Calculations on the reaction Mo(CH3NCH2)(N(CH3)2)3* → Mo(N(CH3)2)3* + CH3NCH2* on Mo/N-terminated β-Mo2N(001) with rev-vdW-DF2 yield a Mo-N distance in the transition state (breaking bond) of 2.98 Å, a magnitude of the transition state's imaginary frequency (rigid slab) of 194 cm-1, a net Bader charge on the adsorbate in the transition state of -0.97 e and a zero-point correction to the forward barrier of -0.03 eV.